Simulation summary

At the MGGAC level, the (110) surface of Fe2AlSi (P4/mmm) (3.9 Å film) shows a work function of 4.51 eV.
At the r²SCAN level, Pd3AgZn (C2/m) shows a shortest distance between two atoms of 2.580 Å.
At the r²SCAN level, Sr3Al2P4 (C2/c) shows a lattice constant a of 13.20 Å, a lattice constant b of 10.18 Å and a lattice constant c of 6.681 Å.
According to GGA-PBEsol, ScAl3Se4Te2 (C2) has a hole mass (harmonic mean over directions) of 0.322 m_e and a highest zone-centre vibration of the computed cell of 336.4 cm⁻¹.